Calculated properties

Formula	Space group	Case	Functional	Remark	Result
β-Si3N4(0001) covered with NH2 (6.0 nm⁻²) and NH (6.0 nm⁻²)	-	band of the symmetric N-H stretch of weakly hydrogen-bonded NH2 bonded to Si (5 modes per cell) at the reacting site before the step N-MoF5* + N2H4 → N-MoF4(NHNH2)* + HF (earlier: MoF6 binds at N-H and loses F as HF; one surface proton had also moved), 1.5 nm² cell	r2SCAN+rVV10	such values missed their lab check in r2SCAN+rVV10	lowest harmonic frequency in the band 3472 cm^-1; harmonic vibrational frequency of the band's highest mode 3538 cm^-1; harmonic vibrational wavenumber for light polarised along the surface normal 3497 cm^-1; harmonic IR band position for light polarized parallel to the surface 3516 cm^-1
substitutional As on the Ga site in freestanding GaS monolayer	-	-	dielectric-dependent range-separated hybrid r2SCAN	such values missed their lab check	(+2/+1) charge transition level above the VBM 0.74 eV; (+2/+1) charge transition level below the CBM 3.56 eV; vacuum-referenced (+2/+1) charge transition level -6.60 eV; (+1/0) charge transition level above the VBM 1.35 eV; (+1/0) charge transition level below the CBM 2.94 eV; vacuum-referenced (+1/0) charge transition level -5.99 eV
P replacing Si at the coincidence-lattice interface between Ti(0001) and Si-terminated CoSi2(111)	-	one solute atom per 0.86 nm², matched at 7:12 surface cells, rotated by 10.9°, Ti strained by -2.2% and -2.2%	r²SCAN	this method missed its lab check; an idealized interface, with no sites tried inside the Ti; the partner has distorted; the fracture surfaces are metastable; the host has moments that may be an artifact; the interface was relaxed in a higher electronic state; the conductor would break within itself first	ΔW_sep per solute atom (Rice-Wang), solute on the Ti fracture surface, negative for embrittlement -0.06 eV; areal change in interface separation energy caused by the solute, solute left on the Ti surface -0.01 J/m²
hydroxylated bixbyite In2O3(111), with 3.4 bridging OH per nm²	-	reaction OH* + tBuOH → OtBu* + H2O (surface group's replacement), 1.78 nm² cell	rev-vdW-DF2//r2SCAN+rVV10	not checked against measurements	reactant adsorption energy (negative if bound) -1.14 eV
wurtzite ZnS with Ca on 4.17% of the cation sites	-	stress-free, one quasi-random Zn46Ca2S48 cell	r2SCAN+rVV10	-	effective number of nearest neighbors of Zn 4.0; mean Zn bond length 2.330 Å; effective number of nearest neighbors of Ca 4.0; mean Ca bond length 2.630 Å; effective number of nearest neighbors of S 3.9; mean S bond length 2.335 Å
monoclinic ZrO2	P21/c	Si substitutional on Zr (Si_Zr), neutral, Si relaxed off the site, 1e20 defects/cm³, axes a < b < c	r2SCAN + T-matrix and Boltzmann transport	this method missed its lab check; the host's anharmonic force constants fit less well than usual	lattice thermal conductivity κ_lat in the [100] direction at 300 K 8.46 W m⁻¹ K⁻¹; phonon thermal conductivity in the b direction at 300 K 9.70 W m⁻¹ K⁻¹; κ_lat normal to the ab plane at 300 K 7.58 W m⁻¹ K⁻¹
the reaction CH2NH2* → CH2NH* + H* on Al/Ru-terminated RuAl(110)	-	-	harmonic transition-state theory on RPBE//rev-vdW-DF2	-	log10 of the forward rate constant in s⁻¹ at 200 °C 5.6; log10 of the forward rate constant in s⁻¹ at 300 °C 7.0; log10 of the forward rate constant in s⁻¹ at 400 °C 8.0; base-10 logarithm of the per-site reverse rate constant in s⁻¹ at 300 °C and unit coverages 3.6
the second transition state in the aqueous cleavage of the Hf-O bond of Hf(OH)3-OZr(OH)3 (a cluster model of doped or mixed HfO2) by F⁻	-	3 further explicit waters, etchant at 1 mol/L, a path on which the metal first binds the new group; at this point: Hf-O breaks	B3LYP-D4/C-PCM	-	Hf–O(leaving group) distance 3.140 Å; magnitude of the imaginary wavenumber 74 cm^-1
transition state of the gas-phase protolysis Ru(Me-amd)2(CO)2 + HCOOH → Ru(Me-amd)(HCOO)(CO)2 + HMe-amd	-	singlet path; HMe-amd: N,N'-dimethylacetamidine, Me-amd: N,N'-dimethylacetamidinate	ωB97X-D3(BJ)	-	d(Ru–N) of the breaking bond 2.10 Å; Mayer bond index of the breaking Ru···N bond 0.63; d(H–O) of the breaking bond 1.52 Å; Mayer bond index of the breaking H···O bond 0.34; forming Ru–O bond length 2.98 Å; MBO(Ru···O) for the bond being formed 0.11
amorphous In-Zn oxide (In:Zn = 1:2)	-	In atom (bonded to 5 O; 3.53 Å from the defect) at an O vacancy holding one H (charge +1; as H on metal; the missing O was bonded to 5 Zn; nearest metals Zn at 1.9 Å, Zn at 2.0 Å, Zn at 2.1 Å, Zn at 2.4 Å and Zn at 2.5 Å)	r²SCAN	not checked against measurements; a learned potential made the glass; without the cell's charged background, about 0.2 eV higher per unit of positive charge; with the core hole its sign may differ	initial-state ΔBE(In 1s) vs. the In mean in the defect-free film 0.22 eV; In 1s BE shift (initial state only, same atom, defective minus pristine) -0.01 eV
hydroxyl-terminated hexagonal La2O3(0001) with a surface OH density of 10.0 nm⁻²	-	band of the antisymmetric La-O stretch of O bonded to Hf and three La (one mode per cell) at the reacting site after the step O-H* + O-HfCl3* → (O)2HfCl2* + HCl (earlier: HfCl4 binds at O-H and loses Cl as HCl), 1.2 nm² cell	rev-vdW-DF2	not checked against measurements; one of several forms of this termination; the product may have lower forms	per-cell infrared absorption intensity for light polarized normal to the surface 4.2 km/mol
amorphous InGaZnO_x (In/Ga/Zn molar ratio 1/3/6)	-	O atom (bonded to 1 Ga and 2 Zn; 3.03 Å from the defect) at an O vacancy (charge 0; the missing O was bonded to 4 Zn; nearest metals Zn at 1.6 Å, Zn at 1.8 Å, Zn at 1.9 Å, Zn at 2.6 Å and Ga at 3.5 Å)	LAK on r2SCAN geometries	such values missed their lab check; a learned potential made the glass	¹⁷O quadrupole coupling constant (C_Q) 4.45 MHz
polar Pca2₁ phase of HfO2 with 6.25 cat.% Al and 6.25 cat.% Ta	-	(001) film at -2% biaxial strain, one quasi-random Hf28Al2Ta2O64 cell, uniform polarization reversal with oxygen crossing the cation planes, through Pbcm	r²SCAN	not checked against measurements	barrier height for polarization switching 153.6 meV per formula unit; energy of the switched state relative to the initial state, with the dopant sites unchanged 1.0 meV per formula unit; spontaneous polarization P_s (half the switched charge along c) 72.5 μC/cm2
Zr–N bond scission by HF(aq) in the Zr(OH)3-NHZr(OH)3 cluster model of an oxidized Zr nitride surface	-	3 further explicit waters, etchant at 1 mol/L, a path on which the metal first binds the new group	LC-ωPBE-D3(BJ)/SMD//B3LYP-D4	this method missed its lab check; includes the metal's uptake of water; the metal may hold too few waters; forms with a further bridge, which can be much lower, were left out	free energy at 25 °C of the intermediate with the bond unbroken and a new non-aqua ligand on the metal centre, relative to the isolated reactants -192.8 kJ/mol; Gibbs free energy of TS2 (Zr–N bond cleavage) relative to the separated reactants at 25 °C -135.3 kJ/mol
alpha-Al2O3	-	Ca–H complex (Ca_Al–H_i), charge -1, spin 1/2, about C1 symmetry, nucleus: Al with 6 O at 1.84 to 1.98 Å and 1 H at 1.91 Å, 1.91 Å from the atom with the most spin	DD-PBE0 on HSE06 geometries	this charge is never the stable one; the isotropic part lacks core polarization	isotropic ²⁷Al HFCC -30.2 MHz; ²⁷Al dipolar hyperfine coupling b (A_∥ = a_iso + 2b) 3.26 MHz
fluorite CaF2	-	interstitial Al (Al_i), in the lowest form on its migration path	HSE06	a rival form or path lies close; not checked against measurements	P_min (q = +1, E_F at VBM), lowest principal value of the elastic dipole tensor P_ij (P > 0 for expansion) 11.1 eV; elastic dipole tensor, middle principal component, q = +1, E_F at VBM, positive if the defect expands the lattice 11.1 eV; largest principal value of the elastic dipole tensor in charge state +1 with the Fermi level at the VBM (positive for lattice expansion) 17.1 eV
wurtzite ZnS doped with 16.7% Cd on the cation sites	-	stress-free, one quasi-random Zn40Cd8S48 cell, lowest unconstrained path found for polarization reversal in 48 formula units	HSE06 on r2SCAN+rVV10 geometries	not checked against measurements	barrier height for polarization switching 69.7 meV per formula unit
H-terminated Ge(111) (one H per surface Ge atom)	-	etch step (*Ge)GeH2Cl → *GeCl + GeH2(g) (GeH2 leaving), 1.25 nm² cell	HSE06-D3(BJ)//r2SCAN+rVV10 with a ωB97M-V cluster correction	r2SCAN+rVV10 missed its lab check on barriers; the products lie above the transition state; the saddle covers only part of the step	forward barrier height ΔE‡ 1.64 eV; maximum energy increase from any state to any later state along the reaction path, counting desorption 2.12 eV
Y on Ta's site in amorphous Ta50C25N25	-	mean over sites	RPBE on r2SCAN geometries	not checked against measurements; a learned potential made the glass; only 1 site gave a value; sites were chosen for an easy hop of the host's atom	solute–vacancy binding energy for an adjacent Ta vacancy (positive = attraction) 0.38 eV; vacancy-mediated migration barrier into an adjacent Ta vacancy 0.93 eV; excess activation energy of vacancy-mediated hopping over Ta's own (hop barrier difference less vacancy binding) -1.06 eV
zincite (ZnO)	-	Ag–vacancy complex (Ag_Zn–V_Zn), charge -1, atom: O with 3 Zn at 1.88 to 1.89 Å, 2.2 Å from the defect	PBEsol ΔSCF on r2SCAN geometries	such values missed their lab check	O 1s BE shift vs. pristine crystal -1.43 eV
complex of F with a Ge dangling bond (three Ge neighbors) in the vicinity of the Ge(001)/GeO2 interface	-	1.5 Å into the Ge from interface 2	r²SCAN	one site in one model; shallow levels aren't counted; a lower structure may be missing	stable charge q for E_V ≤ E_F ≤ E_C of Ge 0.00 e
alpha-quartz GeO2	-	Mg substitutional on Ge (Mg_Ge), charge +1, spin 3/2, about C2 symmetry, nucleus: O with 2 Ge at 1.73 to 1.75 Å, 2.68 Å from the atom with the most spin, mean of 2 alike	r2SCAN on HSE06 geometries	a lower, rearranged state exists; the ground state is unsure; in a test radical the isotropic part was over 25% off the all-electron value	isotropic hyperfine parameter a for ¹⁷O -2.51 MHz; anisotropic ¹⁷O hyperfine coupling constant b (A∥ = a + 2b) -4.34 MHz
periclase (MgO)	-	Ga–vacancy complex (Ga_Mg–V_O), charge 0, spin 1/2, about C4v symmetry, nucleus: Mg with 5 O at 2.06 to 2.11 Å, 4.03 Å from the atom with the most spin	HSE06	the isotropic part lacks core polarization	isotropic HFCC of magnesium-25 -43.0 MHz; anisotropic ²⁵Mg hyperfine coupling constant b (A∥ = a + 2b) -2.51 MHz
amorphous InGaZnO_x (In/Ga/Zn molar ratio 5/1/6)	-	O atom (bonded to 2 In and 2 Zn at 1.96 to 2.29 Å), defect-free, quenched sample 6	r2SCAN with semicore states	such values missed their lab check; a learned potential made the glass	¹⁷O quadrupole coupling constant (C_Q) -2.30 MHz
Si DB backed by three N atoms near the interface of Si3N4 with the polar faces of Al0.25Ga0.75N	-	1.0 Å into the amorphous Si3N4 from interface 2, the N face, (000-1), of Al0.25Ga0.75N against Si3N4, total charge 0, reaction: Si-H + H2O → Si-OH + H2	HISS + transition-state theory with a kT/h prefactor	one path at one site in one model; not checked against measurements	order of magnitude, log10(k/s⁻¹), of the forward rate with zero-point vibrational energy correction at 125 °C -9.8; order of magnitude, log10(k/s⁻¹), of the forward rate with zero-point vibrational energy correction at 400 °C -0.3; log10 of the backward rate constant in s⁻¹, including ZPE correction, at 125 °C -7.2; log10 of the backward rate constant in s⁻¹, including ZPE correction, at 400 °C 1.3
amorphous InGaZnO_x (In/Ga/Zn molar ratio 2/1/3)	-	O atom (neighbours Zn at 1.90 Å (which has 4 O), Zn at 1.97 Å (4 O), Zn at 1.99 Å (4 O), In at 2.17 Å (5 O); 2.78 Å from the defect) at an O vacancy holding one H (charge -1; as H on metal; the missing O was bonded to 1 In, 1 Ga and 1 Zn; nearest metals Zn at 1.7 Å, Ga at 1.7 Å, In at 2.3 Å, In at 2.8 Å and Zn at 3.2 Å)	r²SCAN	such values missed their lab check; a learned potential made the glass; it may ionize in a larger cell; metals trap two of the electrons, and in HSE06 such forms are almost never as stable as charge +1; the sign means little, as η is near 1	¹⁷O quadrupole coupling constant (C_Q) 1.79 MHz; η_Q 0.96
CH3CH(CH3)OH* → CH3CH(CH3)O* + H* on Rh(111) precovered with 9.9 F/nm²	-	1.01 nm² cell	rev-vdW-DF2	this method missed its lab check on clean surfaces' barriers; any barrier to entering the layer is left out	E_TS relative to the gas-phase reactant 0.15 eV
amorphous In-Ga-Zn oxide (In:Ga:Zn = 4:1:1)	-	In atom (with a share of the trapped electrons; neighbours O at 2.08, 2.13, 2.27 and 2.44 Å; nearest metal In at 2.90 Å; 1.73 Å from the defect) at an O vacancy (charge 0; the missing O was bonded to 3 In; nearest metals In at 1.7 Å, In at 2.1 Å, In at 2.5 Å, In at 3.1 Å and In at 3.1 Å)	LAK on r2SCAN geometries	such values missed their lab check, which had only other elements; a learned potential made the glass; it may ionize in a larger cell	¹¹⁵In NQCC (C_Q) 223 MHz; η_Q 0.24
C	Fd-3m	Si–H complex (Si_C–H_i), net spin 0 μB at charge +1 and 1 μB at charge 0, in a metastable form at charge +1	r²SCAN	the pair isn't bound at some charges	ΔQ (+1/0) 2.51 amu^½ Å; max. atomic displacement, +1/0 1.19 Å
SiO2/4H-SiC(1-100) stack	-	Si atom (bonded to 3 C at 1.83 Å; 2.1 Å from the defect's centre; 5.5 Å into the 4H-SiC from the interface) at a C vacancy (charge +2; 5.6 Å into the 4H-SiC from the interface) in a stack	HSE06	one small model of the interface	ground-state Si partial charge from intrinsic atomic orbitals 0.96 e
AlN(0001) with 75% NH2 and 25% NH3 on the top-layer Al sites	-	F atom (in ClF, which has no bond to the surface; bonded to Cl) of reacted ClF3 (split into ClF2 (with no bond to the surface) and F (on H)), coverage 1.00 per nm²	r2SCAN ΔSCF on r2SCAN+rVV10 geometries	not checked against measurements; the slab has an unscreened polarization field; other products may be lower	initial-state contribution to the F 1s XPS shift relative to F bonded to Cl in the isolated ClF3 molecule, averaged over 3 such atoms -3.57 eV
heavily titanium-doped GaN (P63mc, 6.25% of the gallium replaced, 2.7×10²¹ dopant atoms/cm³)	-	periodic array of neutral dopants, at the undoped r2SCAN lattice, site symmetry m, no spin-orbit coupling	HSE06 on r2SCAN geometries	not checked against measurements; another form is close in energy, and other methods may prefer it	mean position of the minority-spin Ti d resonance in the conduction band with respect to the valence band top 6.08 eV; E − E_V at the bottom of the minority-spin Ti d conduction-band level 5.26 eV; top of the minority-spin-channel Ti d band inside the conduction band, referenced to the VBM 7.37 eV; filling fraction of the minority-spin Ti d level resonant with the conduction band 0.0 %; share on Ti of the minority-spin Ti d level in the conduction band 49 %